compound  space group  case  theory  remark  result  lab value
Ba₂AlTaO₆ (barium aluminum tantalate)  Fm-3m, no. 225  point defect Hf_Al, 1/4 substitution  r²SCAN  doubtful  total spin magnetic moment of the cell 0.333 Bohr magnetons; maximum spin magnetic moment on a single atom 0.065 Bohr magnetons  -
antifluorite Rb2S  Fm-3m  (111) surface, 18.1 Å film  HSE06@PBE  -  calculated minimum direct energy gap 2.863 eV  -
(001) B20 cobalt monogermanide surface  -  thickness t = 4.6 Å  r²SCAN  -  mean NN distance 2.323 Å; film thickness (nucleus to nucleus) 2.998 Å; shortest interatomic distance 2.294 Å  -
(001) rocksalt vanadium(IV) carbide surface  Fm-3m, no. 225  thickness t = 12.3 Å  SevenNet-0 (machine-learned potential)  -  surface energy per unit area 1.47 J/m²  VC (Fm-3m): mean surface energy = 1.35 J/m²